First-principles data

Compound; Space group; Method; Remark; Formation energy per atom [eV atom⁻¹]; expt.
tetragonal WMoRh₂; P4/mmm; PET-OMAD-S (machine-learned potential); -; -0.17; -
Mg2LuAs2; P-3m1; SOGGA; -; -0.76; -
hexagonal CaAg₃Si₂; P6/mmm; hybrid DFT (HSE06); doubtful: it includes the strain energy of another functional's geometry; 0.03; -
orthorhombic In₃Al₂Sb₅; Imm2; DFT-PBEsol; -; -0.09; -
BiInTe2; R-3m; BEEF-vdW; -; -0.28; -
monoclinic Mo₃C₂; C2/m; PET-MAD-S 1.6 (machine-learned potential); -; -0.09; Mo3C2 (phase not stated): formation enthalpy -0.133 eV/atom
ZnAl2HfN4; I-42m; hybrid DFT (HSE06); -; -1.17; -
monoclinic Zr₂CrMn₂Fe; C2/m; DFT-PBEsol; doubtful; -0.21; -
monoclinic Co₂CuAl₃; C2/m; MACE-MPA-0 (machine-learned potential); -; -0.48; -
orthorhombic La₂InSi₂; Immm; r²SCAN+rVV10; -; -0.73; -
orthorhombic Li₂GeSSe₂; Cmc2₁; PBEsol+D3; -; -0.83; -
orthorhombic HfW₂N; Cmmm; BLYP; -; -0.31; -
trigonal Sn₄HfS₄Se₆; P3m1; DFT (LDA); doubtful: it includes the strain energy of another functional's geometry; -0.60; -
tetragonal HfTiMnRu; P4mm; r²SCAN+rVV10; -; -0.46; -
YAuCu; I4mm; DFT (r2SCAN); -; -0.55; -
monoclinic In₃GaTeSe₂S; Cm; HSE06+D3(BJ); -; -0.53; -
orthorhombic MgRhCuIn; Pmmm; r²SCAN+SOC; -; -0.33; -
monoclinic HfZrPt₂Se₄Te₄; Cm; r²SCAN+D3(BJ); -; -0.84; -
hexagonal TiNiAs; P6₃/mmc; DFT-PBEsol; -; -0.69; -
rhombohedral CoMoF₆; R3̄; optB88-vdW; "not the ground state; doubtful: it includes the strain energy of another functional's geometry"; -2.28; -
CaAlSi; Cmcm; DFT (r2SCAN); -; -0.36; -
LaIrPt; P-6m2; PET-OMat-S (machine-learned potential); -; -0.80; -
monoclinic RbKTl₂BrCl₃; Pm; DFT (LDA); doubtful: it includes the strain energy of another functional's geometry; -1.52; -
GePb3C3Sn; R3m; r²SCAN+SOC; -; 1.09; -